{"compound": "Hg2SnS3", "space_group": "P-3m1", "method": "PBEsol", "minimum optical phonon frequency ω_min at the Γ point (imaginary modes negative) [cm⁻¹]": 36.45}
{"compound": "Bi2 Se2 Te1", "system": "freestanding sheet", "method": "LDA", "minimum optical phonon frequency ω_min at the Γ point (imaginary modes negative) [cm⁻¹]": 43.29}
{"compound": "rhombohedral Sb", "space_group": "R-3m", "method": "PBEsol", "minimum optical phonon frequency ω_min at the Γ point (imaginary modes negative) [cm⁻¹]": 88.62}
{"compound": "ordered Sn0.5Si0.5O2", "space_group": "Cmmm", "method": "BLYP", "minimum optical phonon frequency ω_min at the Γ point (imaginary modes negative) [cm⁻¹]": 119.1}
{"compound": "Na3AlCSe", "space_group": "Ima2", "method": "MACE-MPA-0 (machine-learned potential)", "minimum optical phonon frequency ω_min at the Γ point (imaginary modes negative) [cm⁻¹]": -82.81}
{"compound": "CuO", "space_group": "P42/mnm", "method": "BLYP", "minimum optical phonon frequency ω_min at the Γ point (imaginary modes negative) [cm⁻¹]": 42.88}
{"compound": "fluorite-type SrCl2", "space_group": "Fm-3m", "system": "+1% biaxial strain in the (001) plane", "experimental value": "unstrained SrCl2 (Fm-3m): refractive index = 1.65 (at 589 nm); unstrained SrCl2 (fluorite, Fm-3m): electronic permittivity = 2.7 (80 K)", "method": "r²SCAN+D3(BJ)-ATM", "minimum optical phonon frequency ω_min at the Γ point (imaginary modes negative) [cm⁻¹]": 138.6, "orientationally averaged electronic relative permittivity εr,∞": 2.766, "directionally averaged long-wavelength refractive index": 1.663, "ne − no": -0.003}
{"compound": "tetragonal Bi2Pd", "system": "biaxially strained by +2.4% in the (001) plane", "method": "r²SCAN+rVV10", "minimum optical phonon frequency ω_min at the Γ point (imaginary modes negative) [cm⁻¹]": 36.88}
{"compound": "Al2 Co1 Cu1", "space_group": "P4/mmm", "system": "uniaxial [110] strain of +2.4%", "method": "PBEsol", "minimum optical phonon frequency ω_min at the Γ point (imaginary modes negative) [cm⁻¹]": 152.2}
{"compound": "MnNi4", "space_group": "I4/mmm", "method": "MEAM (force field)", "minimum optical phonon frequency ω_min at the Γ point (imaginary modes negative) [cm⁻¹]": 124.6}
{"compound": "As2 B1 Ga1", "space_group": "R3m", "system": "in the GaBP2 lattice", "method": "PET-MAD-S 1.6 (machine-learned potential)", "minimum optical phonon frequency ω_min at the Γ point (imaginary modes negative) [cm⁻¹]": 72.59}
{"compound": "Ge1 Pd2 Si1 Ti2", "space_group": "Pmn21", "method": "SevenNet-0 (machine-learned potential)", "minimum optical phonon frequency ω_min at the Γ point (imaginary modes negative) [cm⁻¹]": 69.94}
{"compound": "Li2 Nb1 O6 V1", "space_group": "R3", "method": "PET-OMAD-S (machine-learned potential)", "minimum optical phonon frequency ω_min at the Γ point (imaginary modes negative) [cm⁻¹]": 155.8}
{"compound": "theta-aluminum(III) oxide", "space_group": "C2/m", "system": "uniaxial [001] strain of +1%", "experimental value": "unstrained Al2O3 (phase not stated): electronic permittivity = 3.1 (from n squared); unstrained Al2O3 (sapphire, R-3c): refractive index = 1.762 (mean index)", "method": "PBEsol", "minimum optical phonon frequency ω_min at the Γ point (imaginary modes negative) [cm⁻¹]": 188.0, "orientationally averaged electronic relative permittivity εr,∞": 3.200, "directionally averaged long-wavelength refractive index": 1.789}
{"compound": "Li1 S6 W3", "space_group": "P-3m1", "method": "GFN1-xTB (tight binding)", "minimum optical phonon frequency ω_min at the Γ point (imaginary modes negative) [cm⁻¹]": 27.05}
{"compound": "ordered AlP0.25As0.75", "space_group": "P-43m", "system": "+2% [001] uniaxial strain, lateral dimensions fixed", "method": "PBEsol", "minimum optical phonon frequency ω_min at the Γ point (imaginary modes negative) [cm⁻¹]": 97.33}
{"compound": "ordered PbS0.2Te0.8", "space_group": "I4/mmm", "method": "PET-MAD-S 1.6 (machine-learned potential)", "minimum optical phonon frequency ω_min at the Γ point (imaginary modes negative) [cm⁻¹]": -103.6}
{"compound": "Sb1 Sc1 Se1 Te2", "system": "freestanding sheet", "method": "PET-OMat-S (machine-learned potential)", "minimum optical phonon frequency ω_min at the Γ point (imaginary modes negative) [cm⁻¹]": 50.54}
{"compound": "La1 Os3 Pb2", "space_group": "P6/mmm", "method": "PET-OMat-S (machine-learned potential)", "minimum optical phonon frequency ω_min at the Γ point (imaginary modes negative) [cm⁻¹]": -89.88}
{"compound": "Ge2 Pb1 Te3", "space_group": "P-3m1", "method": "PET-MAD-S 1.6 (machine-learned potential)", "minimum optical phonon frequency ω_min at the Γ point (imaginary modes negative) [cm⁻¹]": -69.97}
{"compound": "ordered ZnSe0.5Te0.5", "space_group": "P3m1", "method": "PBE+rVV10L", "minimum optical phonon frequency ω_min at the Γ point (imaginary modes negative) [cm⁻¹]": 40.76}
{"compound": "YNbO4", "space_group": "P-4m2", "method": "revPBE", "minimum optical phonon frequency ω_min at the Γ point (imaginary modes negative) [cm⁻¹]": -200.9, "orientationally averaged electronic relative permittivity εr,∞": 6.829, "directionally averaged long-wavelength refractive index": 2.613}
{"compound": "ordered HgS0.5Te0.5", "space_group": "R3m", "method": "MACE-MPA-0 (machine-learned potential)", "minimum optical phonon frequency ω_min at the Γ point (imaginary modes negative) [cm⁻¹]": 23.06}
{"compound": "Al1 In1 N3 Sc1", "space_group": "P-3m1", "method": "PET-OMAD-S (machine-learned potential)", "minimum optical phonon frequency ω_min at the Γ point (imaginary modes negative) [cm⁻¹]": 85.16}